formula	space group	system	method	remark	result
Cu$_2$NiSn intermetallic	P4/mmm	-4.5% uniaxial strain along [110]	rMS-RPBEl	-	N(E) within ~0.2 eV of E$_F$ 0.408 states/eV per atom; mean carrier speed at the Fermi energy 7.466 10⁵ m/s; strain energy 20.35 meV/atom; uniaxial stress (+ tensile, − compressive) -11.43 GPa
Pt$_7$In$_3$ intermetallic	C2/m	at 2.5 GPa	DFT (PBEsol)	-	N(E) within ~0.2 eV of E$_F$ 0.539 states/eV per atom
IrSnS$_4$ (iridium tin sulfide)	P2/m	-	rVV10	-	N(E) within ~0.2 eV of E$_F$ 0.506 states/eV per atom; Voigt–Reuss–Hill shear modulus 32.14 GPa; VRH-averaged elastic modulus E 81.40 GPa; VRH Poisson's ratio 0.267
Ti$_3$S$_4$Te$_2$	P$\bar{3}$m1	-1.5% biaxial strain in the (0001) plane	r2SCAN+D3(BJ)	-	N(E) within ~0.2 eV of E$_F$ 0.356 states/eV per atom; strain energy 4.503 meV/atom; mean in-plane stress σ$_∥$ (positive = tensile) -2.198 GPa
Mn$_2$Rh$_3$Sb (manganese rhodium antimonide)	P$\bar{3}$m1	-3% biaxial strain in the (0001) plane	AM05	-	N(E) within ~0.2 eV of E$_F$ 0.581 states/eV per atom; spin polarization ratio near the Fermi energy -6.07 %; largest single-site spin moment (m$_{max}$) 3.615 μB
BaCaFeN$_2$ (barium calcium iron nitride)	C2/m	-	DFT (PBEsol)	-	N(E) within ~0.2 eV of E$_F$ 0.341 states/eV per atom; spin polarization ratio near the Fermi energy 30.43 %; largest single-site spin moment (m$_{max}$) 1.289 μB
CaCrMnP$_2$ (calcium chromium manganese phosphide)	I$\bar{4}$m2	-	MS-PBEl	-	N(E) within ~0.2 eV of E$_F$ 0.366 states/eV per atom; spin polarization ratio near the Fermi energy 3.22 %; largest single-site spin moment (m$_{max}$) 1.931 μB
ZrZnPbAl intermetallic	Pmmm	-	optB86b-vdW	-	N(E) within ~0.2 eV of E$_F$ 0.472 states/eV per atom
CdOsF6	R-3	-	v2-sregTM	doubtful: the average over energy may be far from the value at the Fermi level itself, and can even change the other way	N(E) within ~0.2 eV of E$_F$ 0.640 states/eV per atom
LaO$_2$ (lanthanum oxide)	Fm$\bar{3}$m	-	rSCAN	-	N(E) within ~0.2 eV of E$_F$ 1.907 states/eV per atom; mean carrier speed at the Fermi energy 1.619 10⁵ m/s
NiAs-type IrSn	-	-1.5% biaxial strain in the (11-20) plane	AM05	-	N(E) within ~0.2 eV of E$_F$ 0.418 states/eV per atom; mean carrier speed at the Fermi energy 7.404 10⁵ m/s
Ti3Ru	Fm-3m	at 2.5 GPa	BEEF-vdW	-	N(E) within ~0.2 eV of E$_F$ 1.355 states/eV per atom; mean carrier speed at the Fermi energy 3.010 10⁵ m/s; spin polarization ratio near the Fermi energy -14.93 %; largest single-site spin moment (m$_{max}$) 0.987 μB
La2Pd4Pt2Ga	C2/m	-	r2SCAN meta-GGA	-	N(E) within ~0.2 eV of E$_F$ 0.371 states/eV per atom
Ru$_3$Ge (ruthenium germanide)	Fm$\bar{3}$m	-	DFT-LDA	-	N(E) within ~0.2 eV of E$_F$ 1.561 states/eV per atom; mean carrier speed at the Fermi energy 2.106 10⁵ m/s; spin polarization ratio near the Fermi energy 7.28 %; largest single-site spin moment (m$_{max}$) 0.638 μB
Sc$_2$Rh$_4$Zn$_2$B (scandium rhodium zinc boride)	I4/mmm	-	DFT (PBEsol)	-	N(E) within ~0.2 eV of E$_F$ 0.421 states/eV per atom
IrNiCu$_3$Al$_5$ intermetallic	Cm	+1.5% shear strain between [100] and [010]	DFT (PBEsol)	-	N(E) within ~0.2 eV of E$_F$ 0.313 states/eV per atom; strain energy 0.761 meV/atom; shear stress 1.181 GPa
Cr$_3$Au$_5$ intermetallic	Cmmm	at 4 GPa	HSE06 hybrid DFT	not the ground state	N(E) within ~0.2 eV of E$_F$ 0.274 states/eV per atom; spin polarization ratio near the Fermi energy -4.01 %; largest single-site spin moment (m$_{max}$) 4.152 μB
Au$_2$Ni$_2$In$_2$BiSb	Pm	on the lattice of Co2Ni2In2BiSb	DFT (PBEsol)	-	N(E) within ~0.2 eV of E$_F$ 0.414 states/eV per atom
Y$_4$Ir$_3$Au intermetallic	P4/mmm	at 6 GPa	DFT (PBEsol)	doubtful	N(E) within ~0.2 eV of E$_F$ 0.413 states/eV per atom
TaMn2P2	I4/mmm	on the lattice of ZrMn2P2	LDA (VWN)	-	N(E) within ~0.2 eV of E$_F$ 0.982 states/eV per atom
Hf$_6$ZrTiAs$_2$ (hafnium zirconium titanium arsenide)	P4/mmm	-	DFT-LDA	-	N(E) within ~0.2 eV of E$_F$ 1.057 states/eV per atom
Pd2Si	P-62m	-	r2SCAN meta-GGA	-	N(E) within ~0.2 eV of E$_F$ 0.194 states/eV per atom
ZrGe2S3Se3	Cm	-	r2SCAN+D3(BJ)	-	N(E) within ~0.2 eV of E$_F$ 0.184 states/eV per atom
Cr3Si-type Nb$_3$Sb	-	-1% uniaxial strain along [001]	r2SCAN meta-GGA	-	N(E) within ~0.2 eV of E$_F$ 0.496 states/eV per atom; strain energy 1.857 meV/atom; uniaxial stress (+ tensile, − compressive) -3.027 GPa
Co$_2$Pb$_5$ intermetallic	R$\bar{3}$m	-	DFT (PBEsol)	-	N(E) within ~0.2 eV of E$_F$ 0.668 states/eV per atom; Voigt–Reuss–Hill shear modulus 24.69 GPa; VRH-averaged elastic modulus E 66.32 GPa; elastic modulus C$_{11}$ 99.89 GPa; elastic modulus C$_{12}$ 52.44 GPa; elastic modulus C$_{13}$ 55.62 GPa
V2AlC	P63/mmc	on the lattice of Ta2AlC	r2SCAN+rVV10	-	N(E) within ~0.2 eV of E$_F$ 0.724 states/eV per atom
Ru2Ir3Co	Amm2	+2% uniaxial strain along [100], other dimensions held	DFT (PBEsol)	-	N(E) within ~0.2 eV of E$_F$ 1.147 states/eV per atom; spin polarization ratio near the Fermi energy 4.42 %; largest single-site spin moment (m$_{max}$) 0.966 μB; strain energy 10.19 meV/atom; uniaxial stress (+ tensile, − compressive) 11.98 GPa
Ga$_4$N$_2$AsSb	Pmm2	-	TM	doubtful: the cell isn't fully relaxed	N(E) within ~0.2 eV of E$_F$ 0.187 states/eV per atom
Zr$_2$NiGa$_3$ intermetallic	R$\bar{3}$m	-	mBEEF	-	N(E) within ~0.2 eV of E$_F$ 0.844 states/eV per atom
SnSe$_3$ (tin selenide)	P4/nmm	-	r2SCAN meta-GGA	doubtful: it relaxed to a cell whose proportions differ from the given one's by over 8%	N(E) within ~0.2 eV of E$_F$ 0.324 states/eV per atom
Zr$_2$MoGe$_2$ (zirconium molybdenum germanide)	P4/mbm	-	HSE06 hybrid DFT	-	N(E) within ~0.2 eV of E$_F$ 0.243 states/eV per atom
GaAlNBi	Pmn2$_1$	-	GAM	-	N(E) within ~0.2 eV of E$_F$ 0.290 states/eV per atom